Formula  Space group  Theory  d_avg (Si site to first-shell neighbours) [Å]
monoclinic Si3N2P2  P21/m  DFT-PBEsol  1.837